r2SCAN run on Cs2Se [Pnma] finished: mean atomic volume = 45 A^3/atom
PBEsol run on GaInScN₃ [P3m1] finished: static k value = 47
r2SCAN+D3(BJ)-ATM run on NbLiO₃ [C2/c], (001) surface, 19.6 Å thick finished: ionization energy = 6.5 eV
PBE run on ordered AlSb₀.₅As₀.₅ [P4̄m2] finished: crystal density = 3.887 g/cc, average distance from each atom to its closest neighbor = 2.560 Å, average distance d_avg from Sb to the 4 nearest atoms = 2.658 Å, average distance d_avg from As to the 4 nearest atoms = 2.527 Å
r2SCAN run on AgKSb₂S₄ [C2], (100) surface, 13.6 Å thick finished: electron affinity χ = 3.3 eV
LDA run on SeS3 [Im-3m] (remark: doubtful: the cell and its end members may not have kept one structure) finished: mixing enthalpy (reference states: S and Se, both in space group Pm3̄m) = 15.89 meV per atom
PET-MAD-S 1.6+D3(BJ) (machine-learned potential) run on ordered In₀.₈Ga₀.₂As [Imm2], (100) surface, 8.6 Å thick finished: surface energy σ = 0.7 J m-2
LDA run on Fe6CoNiB8 [C2] finished: DOS near E_F (about ±0.4 eV) = 0.583 states/eV per atom, spin polarization near E_F = -50.75 %, maximum spin magnetic moment on a single atom = 1.473 Bohr magnetons